First-principles data

B2 cobalt monosilicide, under +4.5% shear between [001] and [110] | PBEsol+DMFT | largest local d moment surviving at long times in the paramagnet: 0.256 Bohr magnetons | max. instantaneous d moment: 1.314 Bohr magnetons | effective mass enhancement: 1.434
CMoN₂Nb₂ (I4/mmm) | PBEsol+DMFT | largest local d moment surviving at long times in the paramagnet: 0.142 Bohr magnetons | max. instantaneous d moment: 1.701 Bohr magnetons | effective mass enhancement: 1.112
AgCo₄ (Immm) | PBEsol+DMFT | largest local d moment surviving at long times in the paramagnet: 1.058 Bohr magnetons | max. instantaneous d moment: 1.687 Bohr magnetons | effective mass enhancement: 2.799
Ru₂SbTa (P4/mmm), at the lattice parameters of HfRu₂Sb | PBEsol+DMFT | largest local d moment surviving at long times in the paramagnet: 0.144 Bohr magnetons | max. instantaneous d moment: 1.490 Bohr magnetons | effective mass enhancement: 1.134
CoNi2Cu (P4/mmm) | PBEsol+DMFT | largest local d moment surviving at long times in the paramagnet: 1.120 Bohr magnetons | max. instantaneous d moment: 1.697 Bohr magnetons | effective mass enhancement: 2.506
AuHf₂Mn (P4/mmm) | PBEsol+DMFT | largest local d moment surviving at long times in the paramagnet: 0.227 Bohr magnetons | max. instantaneous d moment: 1.792 Bohr magnetons | effective mass enhancement: 1.127
MoNiCu (P-6m2) | PBEsol+DMFT | largest local d moment surviving at long times in the paramagnet: 0.051 Bohr magnetons | max. instantaneous d moment: 1.784 Bohr magnetons | effective mass enhancement: 1.262
B₃V (R3̄m) | PBEsol+DMFT | largest local d moment surviving at long times in the paramagnet: 0.101 Bohr magnetons | max. instantaneous d moment: 1.742 Bohr magnetons | effective mass enhancement: 1.101
Br₅ClCs₂Ru (I4mm) | PBEsol+DMFT | largest local d moment surviving at long times in the paramagnet: 1.737 Bohr magnetons | max. instantaneous d moment: 2.131 Bohr magnetons
CoRuSi₂Zr (I4̄m2) | PBEsol+DMFT | largest local d moment surviving at long times in the paramagnet: 0.110 Bohr magnetons | max. instantaneous d moment: 1.399 Bohr magnetons | effective mass enhancement: 1.144
GaHfMgRh (F4̄3m) | PBEsol+DMFT | largest local d moment surviving at long times in the paramagnet: 0.077 Bohr magnetons | max. instantaneous d moment: 1.179 Bohr magnetons | effective mass enhancement: 1.051
Cd₂MoN₄W (P6̄m2) | PBEsol+DMFT | largest local d moment surviving at long times in the paramagnet: 0.000 Bohr magnetons | max. instantaneous d moment: 1.667 Bohr magnetons | effective mass enhancement: 1.024
MnNiP₄ (P2/m) | PBEsol+DMFT | largest local d moment surviving at long times in the paramagnet: 0.221 Bohr magnetons | max. instantaneous d moment: 1.778 Bohr magnetons | effective mass enhancement: 1.296
Mo3Rh (Pm-3n), on the lattice of Nb3Rh | PBEsol+DMFT | largest local d moment surviving at long times in the paramagnet: 0.187 Bohr magnetons | max. instantaneous d moment: 1.821 Bohr magnetons | effective mass enhancement: 1.206
kotulskite (PdTe) (P63/mmc), -1.5% uniaxial strain along [0001] | PBEsol+DMFT | largest local d moment surviving at long times in the paramagnet: 0.031 Bohr magnetons | max. instantaneous d moment: 0.744 Bohr magnetons | effective mass enhancement: 1.030
C₆HfSi₂V₃ (P3m1) | PBEsol+DMFT | largest local d moment surviving at long times in the paramagnet: 0.288 Bohr magnetons | max. instantaneous d moment: 1.707 Bohr magnetons | effective mass enhancement: 1.177
GaNb (Cmcm), biaxially strained by -0.5% in the (010) plane | PBEsol+DMFT | largest local d moment surviving at long times in the paramagnet: 0.049 Bohr magnetons | max. instantaneous d moment: 1.733 Bohr magnetons | effective mass enhancement: 1.110
C₄HfTaV₂ (Cmmm) | PBEsol+DMFT | largest local d moment surviving at long times in the paramagnet: 0.229 Bohr magnetons | max. instantaneous d moment: 1.772 Bohr magnetons | effective mass enhancement: 1.213
corundum-type vanadium(III) oxide (R3̄c) | PBEsol+DMFT | largest local d moment surviving at long times in the paramagnet: 1.614 Bohr magnetons | max. instantaneous d moment: 2.057 Bohr magnetons | effective mass enhancement: 4.808
CoPt (P4/nmm) | PBEsol+DMFT | largest local d moment surviving at long times in the paramagnet: 1.174 Bohr magnetons | max. instantaneous d moment: 1.752 Bohr magnetons | effective mass enhancement: 2.730
Heusler InNi₂Sc | PBEsol+DMFT | largest local d moment surviving at long times in the paramagnet: 0.094 Bohr magnetons | max. instantaneous d moment: 0.986 Bohr magnetons | effective mass enhancement: 1.292
MnFePd (I4mm) | PBEsol+DMFT (remark: not the ground state) | largest local d moment surviving at long times in the paramagnet: 3.593 Bohr magnetons | max. instantaneous d moment: 3.744 Bohr magnetons
GeSi₃Ti₂ (P4/nmm) | PBEsol+DMFT | largest local d moment surviving at long times in the paramagnet: 0.185 Bohr magnetons | max. instantaneous d moment: 1.645 Bohr magnetons | effective mass enhancement: 1.125
BaFeO₃ (Pm3̄m), biaxially strained by -0.75% in the (001) plane | PBEsol+DMFT | largest local d moment surviving at long times in the paramagnet: 3.738 Bohr magnetons | max. instantaneous d moment: 3.902 Bohr magnetons
Cu3Au-type Ir₃V, -1.5% strain applied along the [001] axis | PBEsol+DMFT | largest local d moment surviving at long times in the paramagnet: 0.158 Bohr magnetons | max. instantaneous d moment: 1.814 Bohr magnetons | effective mass enhancement: 1.094
NiSi₄Ti (R3̄m) | PBEsol+DMFT | largest local d moment surviving at long times in the paramagnet: 0.124 Bohr magnetons | max. instantaneous d moment: 1.648 Bohr magnetons | effective mass enhancement: 1.127
Sr₂CuO₃ (distrontium cuprate) (Immm) | PBEsol+DMFT | largest local d moment surviving at long times in the paramagnet: 0.145 Bohr magnetons | max. instantaneous d moment: 0.760 Bohr magnetons | effective mass enhancement: 1.623
CaO₆Rh₂ (P3̄1m) | PBEsol+DMFT | largest local d moment surviving at long times in the paramagnet: 0.435 Bohr magnetons | max. instantaneous d moment: 1.539 Bohr magnetons | effective mass enhancement: 1.305
AlGaPdRu (Pmmm) | PBEsol+DMFT | largest local d moment surviving at long times in the paramagnet: 0.021 Bohr magnetons | max. instantaneous d moment: 1.408 Bohr magnetons | effective mass enhancement: 1.094
Nb₂PdSi₂ (Immm) | PBEsol+DMFT | largest local d moment surviving at long times in the paramagnet: 0.050 Bohr magnetons | max. instantaneous d moment: 1.733 Bohr magnetons | effective mass enhancement: 1.091
Co₂GaV (P4/mmm) | PBEsol+DMFT | largest local d moment surviving at long times in the paramagnet: 0.563 Bohr magnetons | max. instantaneous d moment: 1.915 Bohr magnetons | effective mass enhancement: 1.796
PdSeTe (P3m1) | PBEsol+DMFT | largest local d moment surviving at long times in the paramagnet: 0.034 Bohr magnetons | max. instantaneous d moment: 0.876 Bohr magnetons | effective mass enhancement: 1.025